Relaxed structures from a DFT study of interstitial B at the 1/2⟨111⟩ screw dislocation in Nb (Im-3m)

They can include metastable forms and reference structures, such as a clean host or a free molecule. Learned potentials proposed many of the starting structures, and made any amorphous part.

The defect in the dipole's cell (BNb405), relaxed in PBEsol with the first 204 atoms held:
406
Lattice="20.0833 -20.8592 1.4861 20.0833 20.8592 -1.4861 0 0 8.5031" pbc="T T T"
Nb 20.99 17.399 -1.175
Nb 15.645 8.146 -0.403
Nb 23.69 12.772 -0.394
Nb 19.711 10.424 -0.332
Nb 19.703 15.042 -0.294
Nb 15.62 3.591 -0.241
Nb 6.013 5.881 -0.106
Nb 15.473 -1.025 0.122
Nb 10.142 3.651 0.221
Nb 10.147 8.156 0.206
Nb 4.822 -1.022 0.353
Nb 26.31 12.783 0.428
Nb 14.277 5.873 0.534
Nb 14.278 10.423 0.451
Nb 11.457 -8.085 0.644
Nb 11.462 -3.385 0.558
Nb 18.362 8.129 0.621
Nb 22.372 10.425 0.586
Nb 18.365 12.718 0.604
Nb 22.359 15.099 0.624
Nb 8.775 1.329 0.714
Nb 4.669 3.598 0.686
Nb 18.316 3.533 0.764
Nb 7.535 -5.726 0.917
Nb 14.212 1.311 0.86
Nb 8.76 5.883 1.038
Nb 18.024 -5.757 1.225
Nb 3.562 -3.392 1.203
Nb 7.447 -1.036 1.178
Nb 22.016 -12.722 1.275
Nb 18.009 -10.43 1.293
Nb 14.088 -3.372 1.294
Nb 12.903 8.155 1.34
Nb 14.072 -8.076 1.438
Nb 3.401 1.272 1.47
Nb 12.898 3.611 1.486
Nb 17.011 10.423 1.508
Nb 24.991 15.132 1.475
Nb 17.003 5.857 1.586
Nb 21.045 8.102 1.573
Nb 21.047 12.747 1.558
Nb 10.148 -5.739 1.67
Nb 10.145 -1.034 1.655
Nb 20.99 17.399 1.659
Nb 16.892 1.268 1.823
Nb 7.389 3.617 1.793
Nb 20.809 -19.681 2.008
Nb 6.207 -3.37 2.03
Nb 16.736 -3.391 2.119
Nb 12.847 -1.041 2.131
Nb 20.678 -15.047 2.173
Nb 20.67 -10.429 2.211
Nb 11.53 5.879 2.225
Nb 24.733 -12.705 2.3
Nb 16.692 -8.084 2.259
Nb 2.158 -1.094 2.29
Nb 12.761 -5.727 2.421
Nb 6.077 1.315 2.434
Nb 15.645 8.146 2.431
Nb 23.69 12.772 2.44
Nb 19.711 10.424 2.502
Nb 19.703 15.042 2.541
Nb 11.511 1.324 2.578
Nb 15.62 3.591 2.593
Nb 8.84 -8.084 2.707
Nb 6.013 5.881 2.729
Nb 8.831 -3.384 2.768
Nb 15.473 -1.025 2.956
Nb 10.147 8.156 3.04
Nb 19.336 -8.107 3.14
Nb 10.142 3.651 3.055
Nb 23.371 -14.994 3.162
Nb 19.334 -12.752 3.156
Nb 23.37 -10.428 3.205
Nb 15.388 -5.726 3.211
Nb 4.822 -1.022 3.187
Nb 15.38 -10.431 3.275
Nb 14.278 10.423 3.285
Nb 26.31 12.783 3.262
Nb 27.473 -12.699 3.39
Nb 11.462 -3.385 3.392
Nb 14.277 5.873 3.369
Nb 22.372 10.425 3.42
Nb 18.365 12.718 3.439
Nb 11.457 -8.085 3.478
Nb 8.775 1.329 3.548
Nb 4.669 3.598 3.52
Nb 18.362 8.129 3.456
Nb 22.359 15.099 3.459
Nb 18.316 3.533 3.599
Nb 14.212 1.311 3.694
Nb 7.535 -5.726 3.752
Nb 8.76 5.883 3.872
Nb 22.059 -17.322 4
Nb 3.562 -3.392 4.038
Nb 7.447 -1.036 4.012
Nb 22.016 -12.722 4.109
Nb 18.009 -10.43 4.128
Nb 18.024 -5.757 4.059
Nb 14.088 -3.372 4.128
Nb 12.903 8.155 4.175
Nb 14.072 -8.076 4.272
Nb 3.401 1.272 4.305
Nb 12.898 3.611 4.321
Nb 17.011 10.423 4.342
Nb 24.991 15.132 4.309
Nb 17.003 5.857 4.421
Nb 21.044 8.102 4.407
Nb 21.047 12.747 4.392
Nb 10.148 -5.739 4.504
Nb 10.145 -1.034 4.489
Nb 20.99 17.399 4.494
Nb 7.389 3.617 4.627
Nb 16.892 1.268 4.657
Nb 20.809 -19.681 4.843
Nb 6.207 -3.37 4.864
Nb 20.678 -15.047 5.007
Nb 20.67 -10.429 5.046
Nb 16.736 -3.391 4.953
Nb 12.847 -1.041 4.966
Nb 24.733 -12.705 5.135
Nb 16.692 -8.084 5.093
Nb 2.158 -1.094 5.124
Nb 11.53 5.879 5.059
Nb 12.761 -5.727 5.255
Nb 6.077 1.315 5.268
Nb 15.645 8.146 5.265
Nb 19.711 10.424 5.336
Nb 23.69 12.772 5.275
Nb 11.511 1.324 5.412
Nb 15.62 3.591 5.428
Nb 19.703 15.042 5.375
Nb 8.84 -8.084 5.541
Nb 8.831 -3.384 5.602
Nb 6.013 5.881 5.563
Nb 15.473 -1.025 5.79
Nb 10.142 3.651 5.89
Nb 10.147 8.156 5.874
Nb 23.371 -14.994 5.996
Nb 19.334 -12.752 5.99
Nb 23.37 -10.427 6.039
Nb 19.336 -8.107 5.975
Nb 15.388 -5.726 6.045
Nb 4.822 -1.022 6.022
Nb 15.38 -10.431 6.11
Nb 14.278 10.423 6.12
Nb 26.31 12.783 6.096
Nb 27.473 -12.699 6.225
Nb 11.462 -3.385 6.226
Nb 14.277 5.873 6.203
Nb 11.457 -8.085 6.313
Nb 18.362 8.129 6.29
Nb 22.372 10.425 6.254
Nb 18.365 12.718 6.273
Nb 22.359 15.099 6.293
Nb 8.775 1.329 6.382
Nb 18.316 3.533 6.433
Nb 4.669 3.598 6.355
Nb 14.212 1.311 6.529
Nb 7.535 -5.726 6.586
Nb 8.76 5.883 6.706
Nb 22.059 -17.322 6.834
Nb 7.447 -1.036 6.847
Nb 22.016 -12.722 6.943
Nb 18.024 -5.757 6.894
Nb 3.562 -3.392 6.872
Nb 18.009 -10.43 6.962
Nb 14.088 -3.372 6.962
Nb 12.903 8.155 7.009
Nb 14.072 -8.075 7.106
Nb 3.401 1.272 7.139
Nb 24.991 15.132 7.143
Nb 12.898 3.611 7.155
Nb 21.045 8.102 7.242
Nb 17.011 10.423 7.177
Nb 21.047 12.747 7.226
Nb 10.148 -5.739 7.339
Nb 10.145 -1.034 7.324
Nb 17.003 5.857 7.255
Nb 16.892 1.268 7.491
Nb 7.389 3.617 7.461
Nb 20.809 -19.681 7.677
Nb 6.207 -3.37 7.699
Nb 20.678 -15.047 7.841
Nb 16.736 -3.391 7.787
Nb 12.847 -1.041 7.8
Nb 20.67 -10.429 7.88
Nb 16.692 -8.084 7.927
Nb 11.53 5.879 7.894
Nb 24.733 -12.705 7.969
Nb 2.158 -1.094 7.958
Nb 12.761 -5.727 8.089
Nb 6.077 1.315 8.103
Nb 11.511 1.324 8.247
Nb 8.84 -8.084 8.375
Nb 8.831 -3.384 8.437
Nb 23.371 -14.994 8.831
Nb 19.334 -12.752 8.824
Nb 19.336 -8.107 8.809
Nb 15.38 -10.431 8.944
Nb 23.37 -10.427 8.874
Nb 15.388 -5.726 8.88
Nb 27.473 -12.699 9.059
Nb 22.059 -17.322 9.669
Nb 11.533 10.422 -0.647
Nb 27.614 10.432 -0.6
Nb 23.687 8.082 -0.387
Nb 15.652 12.703 -0.422
Nb 19.7 5.808 -0.262
Nb 34.204 3.382 -0.183
Nb 19.571 1.178 -0.063
Nb 19.572 19.672 -0.13
Nb 30.268 1.036 0.109
Nb 30.233 5.756 0.17
Nb 36.974 -1.279 0.406
Nb 26.307 8.074 0.426
Nb 27.435 -3.749 0.512
Nb 26.276 3.385 0.576
Nb 22.356 5.754 0.649
Nb 32.934 1.038 0.662
Nb 36.835 3.383 0.657
Nb 18.318 17.318 0.714
Nb 31.637 -5.904 0.874
Nb 22.243 1.087 0.871
Nb 32.858 5.735 0.928
Nb 18.137 -1.091 1.022
Nb 22.049 -3.537 1.136
Nb 26.138 -1.329 1.094
Nb 18.031 -15.102 1.247
Nb 35.702 -3.593 1.191
Nb 31.581 -1.334 1.19
Nb 28.922 8.092 1.214
Nb 22.015 -8.133 1.262
Nb 28.924 3.388 1.253
Nb 12.918 12.694 1.334
Nb 14.077 -12.781 1.443
Nb 26.103 -10.433 1.432
Nb 26.095 -5.911 1.38
Nb 24.999 10.428 1.432
Nb 35.562 1.008 1.503
Nb 24.991 5.723 1.485
Nb 17.008 14.992 1.551
Nb 10.148 -10.425 1.675
Nb 30.246 -8.185 1.697
Nb 30.241 -3.686 1.716
Nb 20.983 3.453 1.706
Nb 24.896 1.03 1.762
Nb 31.577 3.408 1.867
Nb 34.375 -5.885 1.992
Nb 20.805 -1.181 1.959
Nb 31.539 8.087 1.991
Nb 20.676 -5.812 2.149
Nb 24.737 -3.592 2.167
Nb 11.533 10.423 2.189
Nb 27.612 10.433 2.233
Nb 16.695 -12.774 2.271
Nb 24.728 -8.159 2.296
Nb 28.87 -1.398 2.344
Nb 34.292 -1.324 2.271
Nb 27.62 5.733 2.265
Nb 38.228 1.079 2.414
Nb 23.687 8.082 2.448
Nb 15.651 12.702 2.416
Nb 12.764 -10.43 2.469
Nb 28.86 -10.441 2.544
Nb 28.862 -5.925 2.534
Nb 27.508 1.057 2.569
Nb 23.642 3.39 2.591
Nb 34.212 3.372 2.643
Nb 19.698 5.808 2.572
Nb 19.572 19.672 2.706
Nb 19.568 1.178 2.772
Nb 32.992 -3.613 2.938
Nb 23.485 -1.273 2.917
Nb 30.288 1.062 2.869
Nb 19.398 -17.408 3.045
Nb 19.387 -3.455 3.017
Nb 30.224 5.758 2.999
Nb 23.369 -5.859 3.145
Nb 15.406 -15.132 3.223
Nb 36.98 -1.282 3.238
Nb 27.473 -3.659 3.315
Nb 26.304 8.079 3.261
Nb 27.479 -8.177 3.391
Nb 26.282 3.38 3.409
Nb 32.953 1.044 3.484
Nb 36.847 3.388 3.488
Nb 22.354 5.755 3.484
Nb 18.315 17.318 3.549
Nb 31.632 -5.888 3.703
Nb 22.245 1.089 3.71
Nb 32.868 5.741 3.766
Nb 26.17 -1.317 3.921
Nb 18.137 -1.091 3.856
Nb 35.699 -3.599 4.034
Nb 22.054 -3.536 3.971
Nb 31.596 -1.308 4.009
Nb 28.919 8.097 4.048
Nb 18.033 -15.103 4.079
Nb 22.017 -8.133 4.095
Nb 28.918 3.424 4.079
Nb 26.095 -5.894 4.217
Nb 12.92 12.696 4.165
Nb 14.075 -12.781 4.275
Nb 26.102 -10.433 4.265
Nb 35.579 1.011 4.332
Nb 24.993 5.725 4.323
Nb 24.999 10.428 4.266
Nb 17.006 14.992 4.385
Nb 10.147 -10.426 4.508
Nb 30.245 -8.173 4.528
Nb 30.237 -3.669 4.536
Nb 20.986 3.451 4.542
Nb 24.894 1.034 4.595
Nb 31.634 3.484 4.671
Nb 34.37 -5.88 4.824
Nb 20.81 -1.182 4.794
Nb 31.539 8.094 4.828
Nb 20.675 -5.813 4.983
Nb 24.743 -3.599 4.999
Nb 11.533 10.423 5.02
Nb 16.695 -12.775 5.104
Nb 24.73 -8.158 5.126
Nb 28.884 -1.375 5.096
Nb 34.28 -1.317 5.112
Nb 27.622 5.742 5.105
Nb 27.613 10.433 5.068
Nb 15.652 12.703 5.248
Nb 12.764 -10.429 5.302
Nb 38.225 1.079 5.252
Nb 23.687 8.079 5.282
Nb 28.859 -10.439 5.376
Nb 28.851 -5.921 5.36
Nb 27.557 1.071 5.383
Nb 23.645 3.387 5.428
Nb 19.699 5.806 5.407
Nb 34.231 3.385 5.484
Nb 19.571 19.672 5.539
Nb 19.568 1.177 5.607
Nb 30.474 1.267 5.568
Nb 32.975 -3.585 5.778
Nb 19.388 -3.456 5.85
Nb 23.492 -1.278 5.754
Nb 30.237 5.763 5.846
Nb 19.398 -17.408 5.882
Nb 23.362 -5.867 5.978
Nb 15.415 -15.129 6.059
Nb 27.474 -3.666 6.118
Nb 36.968 -1.281 6.078
Nb 26.307 8.077 6.097
Nb 27.477 -8.184 6.224
Nb 26.298 3.372 6.241
Nb 32.988 1.051 6.337
Nb 36.841 3.39 6.327
Nb 22.357 5.752 6.318
Nb 18.316 17.32 6.384
Nb 31.626 -5.89 6.534
Nb 22.25 1.085 6.545
Nb 32.865 5.743 6.608
Nb 26.164 -1.341 6.742
Nb 18.137 -1.092 6.69
Nb 22.054 -3.541 6.806
B 29.195 0.044 6.849
Nb 18.032 -15.102 6.916
Nb 22.014 -8.136 6.931
Nb 35.699 -3.595 6.864
Nb 31.45 -1.241 6.852
Nb 28.939 3.415 6.933
Nb 28.926 8.093 6.882
Nb 26.094 -5.903 7.039
Nb 12.917 12.698 6.999
Nb 14.075 -12.78 7.111
Nb 26.1 -10.436 7.1
Nb 25 10.427 7.101
Nb 35.563 1.016 7.176
Nb 24.997 5.72 7.153
Nb 17.007 14.995 7.219
Nb 10.149 -10.425 7.343
Nb 30.244 -8.181 7.361
Nb 30.252 -3.719 7.365
Nb 24.911 1.021 7.43
Nb 20.987 3.452 7.375
Nb 20.809 -1.183 7.626
Nb 31.585 3.412 7.568
Nb 34.368 -5.874 7.655
Nb 31.542 8.097 7.661
Nb 20.675 -5.815 7.818
Nb 24.739 -3.606 7.823
Nb 16.696 -12.771 7.94
Nb 34.261 -1.327 7.935
Nb 27.626 5.732 7.932
Nb 24.731 -8.157 7.96
Nb 12.765 -10.426 8.136
Nb 38.229 1.078 8.087
Nb 28.858 -10.442 8.211
Nb 28.861 -5.949 8.196
Nb 28.79 -1.663 8.152
Nb 27.513 1.016 8.261
Nb 23.646 3.39 8.257
Nb 32.977 -3.605 8.599
Nb 23.481 -1.279 8.579
Nb 19.396 -17.408 8.717
Nb 19.387 -3.456 8.685
Nb 23.363 -5.863 8.81
Nb 15.41 -15.124 8.893
Nb 27.482 -8.188 9.057

The defect in the dipole's cell (BNb405), relaxed in PBEsol with the first 210 atoms held:
406
Lattice="20.0833 -20.8592 1.4861 20.0833 20.8592 -1.4861 0 0 8.5031" pbc="T T T"
Nb 20.99 17.399 -1.175
Nb 27.617 10.427 -0.593
Nb 15.645 8.146 -0.403
Nb 23.69 12.772 -0.394
Nb 19.711 10.424 -0.332
Nb 19.703 15.042 -0.294
Nb 15.62 3.591 -0.241
Nb 6.013 5.881 -0.106
Nb 19.572 19.676 -0.13
Nb 15.473 -1.025 0.122
Nb 10.142 3.651 0.221
Nb 4.822 -1.022 0.353
Nb 26.31 12.783 0.428
Nb 14.277 5.873 0.534
Nb 11.457 -8.085 0.644
Nb 11.462 -3.385 0.558
Nb 18.362 8.129 0.621
Nb 22.372 10.425 0.586
Nb 18.365 12.718 0.604
Nb 22.359 15.099 0.624
Nb 8.775 1.329 0.714
Nb 36.821 3.387 0.676
Nb 4.669 3.598 0.686
Nb 18.322 17.317 0.713
Nb 7.535 -5.726 0.917
Nb 14.212 1.311 0.86
Nb 8.76 5.883 1.038
Nb 3.562 -3.392 1.203
Nb 7.447 -1.036 1.178
Nb 18.022 -15.104 1.255
Nb 18.009 -10.43 1.293
Nb 14.088 -3.372 1.294
Nb 12.903 8.155 1.34
Nb 14.072 -8.076 1.438
Nb 25.001 10.426 1.438
Nb 14.071 -12.788 1.451
Nb 3.401 1.272 1.47
Nb 12.898 3.611 1.486
Nb 17.011 10.423 1.508
Nb 24.991 15.132 1.475
Nb 17.003 5.857 1.586
Nb 21.045 8.102 1.573
Nb 21.047 12.747 1.558
Nb 10.149 -10.432 1.682
Nb 10.148 -5.739 1.67
Nb 10.145 -1.034 1.655
Nb 20.99 17.399 1.659
Nb 7.389 3.617 1.793
Nb 20.809 -19.681 2.008
Nb 6.207 -3.37 2.03
Nb 31.542 8.079 2.007
Nb 12.847 -1.041 2.131
Nb 20.678 -15.047 2.173
Nb 11.53 5.879 2.225
Nb 27.617 10.427 2.242
Nb 16.691 -12.777 2.273
Nb 16.692 -8.084 2.259
Nb 2.158 -1.094 2.29
Nb 12.761 -5.727 2.421
Nb 38.224 1.089 2.424
Nb 6.077 1.315 2.434
Nb 15.645 8.146 2.431
Nb 23.69 12.772 2.44
Nb 12.764 -10.432 2.472
Nb 19.711 10.424 2.502
Nb 19.703 15.042 2.541
Nb 11.511 1.324 2.578
Nb 15.62 3.591 2.593
Nb 8.84 -8.084 2.707
Nb 6.013 5.881 2.729
Nb 19.572 19.676 2.705
Nb 8.831 -3.384 2.768
Nb 15.473 -1.025 2.956
Nb 19.392 -17.403 3.054
Nb 10.142 3.651 3.055
Nb 15.39 -15.137 3.239
Nb 23.371 -14.994 3.162
Nb 19.334 -12.752 3.156
Nb 15.388 -5.726 3.211
Nb 4.822 -1.022 3.187
Nb 15.38 -10.431 3.275
Nb 26.31 12.783 3.262
Nb 11.462 -3.385 3.392
Nb 14.277 5.873 3.369
Nb 22.372 10.425 3.42
Nb 18.365 12.718 3.439
Nb 11.457 -8.085 3.478
Nb 8.775 1.329 3.548
Nb 36.821 3.387 3.51
Nb 4.669 3.598 3.52
Nb 18.362 8.129 3.456
Nb 22.359 15.099 3.459
Nb 18.322 17.317 3.547
Nb 14.212 1.311 3.694
Nb 7.535 -5.726 3.752
Nb 8.76 5.883 3.872
Nb 22.059 -17.322 4
Nb 3.562 -3.392 4.038
Nb 7.447 -1.036 4.012
Nb 18.022 -15.104 4.089
Nb 18.009 -10.43 4.128
Nb 14.088 -3.372 4.128
Nb 12.903 8.155 4.175
Nb 14.071 -12.788 4.286
Nb 14.072 -8.076 4.272
Nb 3.401 1.272 4.305
Nb 12.898 3.611 4.321
Nb 17.011 10.423 4.342
Nb 25.001 10.426 4.272
Nb 24.991 15.132 4.309
Nb 17.003 5.857 4.421
Nb 21.044 8.102 4.407
Nb 21.047 12.747 4.392
Nb 10.149 -10.432 4.517
Nb 10.148 -5.739 4.504
Nb 10.145 -1.034 4.489
Nb 20.99 17.399 4.494
Nb 7.389 3.617 4.627
Nb 20.809 -19.681 4.843
Nb 31.542 8.079 4.841
Nb 6.207 -3.37 4.864
Nb 20.678 -15.047 5.007
Nb 12.847 -1.041 4.966
Nb 16.691 -12.777 5.107
Nb 16.692 -8.084 5.093
Nb 2.158 -1.094 5.124
Nb 11.53 5.879 5.059
Nb 27.617 10.427 5.076
Nb 12.764 -10.432 5.306
Nb 12.761 -5.727 5.255
Nb 38.224 1.089 5.258
Nb 6.077 1.315 5.268
Nb 15.645 8.146 5.265
Nb 19.711 10.424 5.336
Nb 23.69 12.772 5.275
Nb 11.511 1.324 5.412
Nb 15.62 3.591 5.428
Nb 19.703 15.042 5.375
Nb 8.84 -8.084 5.541
Nb 19.572 19.676 5.539
Nb 8.831 -3.384 5.602
Nb 6.013 5.881 5.563
Nb 15.473 -1.025 5.79
Nb 19.392 -17.404 5.888
Nb 10.142 3.651 5.89
Nb 23.371 -14.994 5.996
Nb 19.334 -12.752 5.99
Nb 15.388 -5.726 6.045
Nb 4.822 -1.022 6.022
Nb 15.39 -15.137 6.073
Nb 15.38 -10.431 6.11
Nb 26.31 12.783 6.096
Nb 11.462 -3.385 6.226
Nb 14.277 5.873 6.203
Nb 11.457 -8.085 6.313
Nb 36.821 3.387 6.344
Nb 18.362 8.129 6.29
Nb 22.372 10.425 6.254
Nb 18.365 12.718 6.273
Nb 22.359 15.099 6.293
Nb 8.775 1.329 6.382
Nb 4.669 3.598 6.355
Nb 18.322 17.317 6.382
Nb 14.212 1.311 6.529
Nb 7.535 -5.726 6.586
Nb 8.76 5.883 6.706
Nb 22.059 -17.322 6.834
Nb 7.447 -1.036 6.847
Nb 18.022 -15.104 6.923
Nb 3.562 -3.392 6.872
Nb 18.009 -10.43 6.962
Nb 14.088 -3.372 6.962
Nb 12.903 8.155 7.009
Nb 14.071 -12.788 7.12
Nb 14.072 -8.075 7.106
Nb 3.401 1.272 7.139
Nb 25.001 10.426 7.107
Nb 24.991 15.132 7.143
Nb 12.898 3.611 7.155
Nb 21.045 8.102 7.242
Nb 17.011 10.423 7.177
Nb 21.047 12.747 7.226
Nb 10.148 -5.739 7.339
Nb 10.145 -1.034 7.324
Nb 17.003 5.857 7.255
Nb 10.149 -10.432 7.351
Nb 7.389 3.617 7.461
Nb 20.809 -19.681 7.677
Nb 6.207 -3.37 7.699
Nb 31.542 8.079 7.675
Nb 20.678 -15.047 7.841
Nb 12.847 -1.041 7.8
Nb 16.691 -12.777 7.942
Nb 16.692 -8.084 7.927
Nb 11.53 5.879 7.894
Nb 2.158 -1.094 7.958
Nb 12.764 -10.432 8.14
Nb 12.761 -5.727 8.089
Nb 38.224 1.089 8.092
Nb 6.077 1.315 8.103
Nb 11.511 1.324 8.247
Nb 8.84 -8.084 8.375
Nb 8.831 -3.384 8.437
Nb 19.392 -17.403 8.723
Nb 23.371 -14.994 8.831
Nb 19.334 -12.752 8.824
Nb 15.39 -15.137 8.907
Nb 15.38 -10.431 8.944
Nb 15.388 -5.726 8.88
Nb 22.059 -17.322 9.669
Nb 11.539 10.41 -0.641
Nb 23.69 8.09 -0.386
Nb 15.659 12.701 -0.42
Nb 19.691 5.814 -0.269
Nb 34.175 3.364 -0.153
Nb 19.553 1.182 -0.071
Nb 30.232 1.025 0.232
Nb 30.241 5.733 0.208
Nb 10.15 8.147 0.213
Nb 27.494 -3.65 0.389
Nb 36.979 -1.275 0.41
Nb 26.315 8.083 0.439
Nb 14.286 10.42 0.457
Nb 26.288 3.42 0.563
Nb 22.351 5.766 0.64
Nb 32.931 1.027 0.7
Nb 26.016 -1.03 0.756
Nb 22.201 1.125 0.842
Nb 18.305 3.535 0.761
Nb 31.656 -5.893 0.863
Nb 18.137 -1.101 1.017
Nb 32.85 5.721 0.959
Nb 22.064 -3.538 1.11
Nb 18.022 -5.757 1.224
Nb 35.712 -3.592 1.194
Nb 31.584 -1.342 1.169
Nb 28.932 8.083 1.234
Nb 22.011 -12.722 1.276
Nb 22.016 -8.123 1.263
Nb 28.927 3.385 1.323
Nb 12.934 12.686 1.337
Nb 26.096 -10.445 1.434
Nb 26.127 -5.904 1.369
Nb 35.557 1.018 1.528
Nb 24.999 5.75 1.489
Nb 17.015 14.994 1.55
Nb 30.256 -8.19 1.696
Nb 30.247 -3.677 1.698
Nb 24.838 1.147 1.741
Nb 20.962 3.467 1.691
Nb 16.886 1.264 1.823
Nb 20.81 -1.186 1.946
Nb 31.555 3.376 1.942
Nb 34.387 -5.882 1.989
Nb 20.683 -5.812 2.142
Nb 24.838 -3.557 2.122
Nb 16.735 -3.394 2.118
B 26.834 -2.459 2.123
Nb 28.809 -1.356 2.124
Nb 20.665 -10.429 2.213
Nb 11.535 10.415 2.193
Nb 24.725 -12.708 2.301
Nb 24.735 -8.154 2.286
Nb 34.299 -1.313 2.283
Nb 27.631 5.739 2.288
Nb 23.691 8.088 2.448
Nb 15.661 12.7 2.415
Nb 28.856 -10.46 2.549
Nb 28.922 -6.005 2.505
Nb 27.522 1.059 2.545
Nb 23.628 3.423 2.573
Nb 19.692 5.813 2.566
Nb 34.175 3.364 2.682
Nb 19.553 1.177 2.764
Nb 32.997 -3.615 2.922
Nb 23.482 -1.238 2.87
Nb 19.403 -3.467 3.006
Nb 30.243 5.732 3.041
Nb 10.15 8.146 3.048
Nb 19.335 -8.108 3.143
Nb 23.377 -5.871 3.139
Nb 30.216 1.023 3.06
Nb 23.362 -10.428 3.207
Nb 36.98 -1.274 3.245
Nb 26.315 8.081 3.274
Nb 14.286 10.419 3.292
Nb 27.47 -12.71 3.395
Nb 27.488 -8.215 3.396
Nb 26.303 3.404 3.399
Nb 27.641 -3.894 3.489
Nb 32.927 1.033 3.534
Nb 22.349 5.77 3.474
Nb 18.306 3.535 3.595
Nb 31.662 -5.915 3.697
Nb 22.212 1.107 3.677
Nb 18.141 -1.103 3.849
Nb 32.849 5.721 3.794
Nb 22.09 -3.545 3.934
Nb 26.143 -1.285 3.856
Nb 35.713 -3.595 4.028
Nb 31.594 -1.33 3.998
Nb 22.013 -12.721 4.111
Nb 22.014 -8.131 4.096
Nb 18.025 -5.759 4.058
Nb 28.926 3.376 4.145
Nb 28.93 8.082 4.069
Nb 26.095 -5.983 4.242
Nb 12.938 12.68 4.173
Nb 26.1 -10.449 4.268
Nb 24.996 5.745 4.324
Nb 35.557 1.018 4.362
Nb 17.012 14.993 4.385
Nb 30.266 -8.207 4.537
Nb 20.967 3.468 4.525
Nb 30.31 -3.696 4.568
Nb 24.866 1.105 4.569
Nb 16.889 1.265 4.658
Nb 34.384 -5.885 4.822
Nb 20.813 -1.191 4.767
Nb 31.553 3.374 4.78
Nb 20.668 -10.426 5.048
Nb 20.687 -5.809 4.973
Nb 24.772 -3.61 4.964
Nb 16.74 -3.394 4.952
Nb 28.87 -1.358 4.978
Nb 11.54 10.411 5.033
Nb 24.727 -12.708 5.137
Nb 24.734 -8.162 5.13
Nb 34.298 -1.314 5.116
Nb 27.63 5.733 5.12
Nb 15.661 12.698 5.25
Nb 23.689 8.09 5.28
Nb 28.861 -10.465 5.386
Nb 28.899 -5.964 5.379
Nb 27.521 1.055 5.37
Nb 23.628 3.423 5.408
Nb 19.691 5.815 5.398
Nb 34.175 3.364 5.515
Nb 19.557 1.179 5.597
Nb 23.473 -1.244 5.693
Nb 32.996 -3.619 5.768
Nb 19.398 -3.465 5.841
Nb 30.221 1.016 5.901
Nb 30.242 5.731 5.876
Nb 10.151 8.147 5.884
Nb 23.363 -10.427 6.046
Nb 19.335 -8.107 5.978
Nb 23.381 -5.854 5.975
Nb 27.502 -3.665 6.139
Nb 36.979 -1.274 6.079
Nb 26.313 8.084 6.107
Nb 14.286 10.419 6.129
Nb 27.472 -12.711 6.231
Nb 27.488 -8.203 6.234
Nb 26.292 3.412 6.226
Nb 22.35 5.772 6.305
Nb 32.93 1.03 6.368
Nb 18.305 3.537 6.428
Nb 31.658 -5.908 6.538
Nb 22.207 1.12 6.507
Nb 26.136 -1.27 6.609
Nb 32.849 5.72 6.628
Nb 18.138 -1.1 6.683
Nb 22.076 -3.543 6.774
Nb 31.583 -1.336 6.833
Nb 22.013 -12.722 6.945
Nb 22.015 -8.128 6.931
Nb 18.024 -5.759 6.892
Nb 35.711 -3.594 6.863
Nb 28.929 8.081 6.903
Nb 28.925 3.387 6.978
Nb 12.929 12.687 7.005
Nb 26.1 -10.44 7.105
Nb 26.118 -5.907 7.05
Nb 35.558 1.018 7.197
Nb 24.994 5.758 7.156
Nb 17.014 14.994 7.219
Nb 30.256 -8.188 7.362
Nb 30.244 -3.676 7.375
Nb 24.862 1.107 7.37
Nb 20.96 3.476 7.357
Nb 16.887 1.265 7.492
Nb 20.804 -1.183 7.605
Nb 31.555 3.375 7.612
Nb 34.382 -5.881 7.66
Nb 20.687 -5.81 7.813
Nb 24.758 -3.584 7.784
Nb 16.738 -3.394 7.786
Nb 28.839 -1.302 7.774
Nb 20.67 -10.424 7.883
Nb 34.297 -1.315 7.949
Nb 24.727 -12.705 7.97
Nb 24.731 -8.148 7.968
Nb 27.627 5.736 7.957
Nb 28.859 -10.454 8.218
Nb 28.9 -5.958 8.184
Nb 27.541 1.125 8.174
Nb 23.618 3.442 8.234
Nb 23.403 -1.224 8.504
Nb 32.988 -3.612 8.602
Nb 19.397 -3.465 8.676
Nb 19.335 -8.106 8.812
Nb 23.387 -5.841 8.818
Nb 23.364 -10.424 8.878
Nb 27.471 -12.708 9.063
Nb 27.479 -8.193 9.065
